Simulation summary

[r2SCAN] Y2CTe (P63/mmc): mean Bader basin volume (Y) = 15.2 Å³, mean Bader basin volume (C) = 22.8 Å³, mean Bader basin volume (Te) = 36.6 Å³
[r2SCAN+rVV10] antifluorite Li2Po: electron density of states mass = 0.76 m_e, effective density of conduction states at 300 K = 1.7e+19 per cm³, distance to the next conduction band = 2.15 eV, hole mass = 0.68 m_e, hole density of states mass = 2.3 m_e, effective density of valence states at 300 K = 8.5e+19 per cm³
[r2SCAN] Mg2Ti3VS8 (Cm): site moments (V) = 2.14 μB
[r2SCAN] Sr2Ni3ZnAs4 (P-4m2): electrons per atom (filled shells, As 4p) = 4.1, band centre from the Fermi level (filled shells, As 4p) = -3.75 eV
[r2SCAN+rVV10] Rb2CaCu2Cl6 (C2/m, monoclinic): mean Bader basin volume (Rb) = 29.0 Å³, mean Bader basin volume (Ca) = 12.9 Å³, mean Bader basin volume (Cu) = 15.4 Å³, mean Bader basin volume (Cl) = 32.6 Å³
[r2SCAN] Na4(O2)3 (Cc, monoclinic): volume = 11.8 Å³ per atom
[r2SCAN] AcIrF7 (P21, monoclinic): magnetisation = 0.077 T
[r2SCAN] CsPm(SeO4)2 (P-3, trigonal) (remark: 4f levels left out): calculated band gap = 4.95 eV
[r2SCAN] CaCoNiGe2 (I-4m2, tetragonal): log moment slope with log volume = 1.41, hydrostatic bulk modulus = 94.0 GPa
[r2SCAN] BaLaMg2Co (P4/mmm): density = 4.42 g/cm³
[HSE06] Sr4CoRe2O12 (R-3m, rhombohedral): sizes of the largest moments within atomic spheres (Co) = 2.64 μB
[r2SCAN] CoRuGaAl (F-43m, cubic): unscreened plasma energy of free electrons = 5.03 eV, lowest plasmon = 20.11 eV, plasmonic quality −ε1/ε2 at 633 nm = 0.07, sunlight absorbed by an opaque piece = 45 %, daylight through a 10 nm film = 29 %, mean interband ε2 from 800 to 2500 nm = 23
[r2SCAN+rVV10] C10H12La2O16 (P21/c, monoclinic): distance to the next valence band = 0.00 eV
[r2SCAN] Pd2TeO6 (P42/mnm, tetragonal): colour CIELAB (L*) = 58, colour CIELAB (a*) = 11, colour CIELAB (b*) = -2, colour CIELAB (C*) = 11
[HSE06] C5H11O6P (P-1, triclinic): calculated least direct gap = 7.33 eV, calculated band gap with spin-orbit coupling = 7.12 eV
[r2SCAN] Y5Cu2Zn (I4/mcm): formation energy = -0.17 eV per atom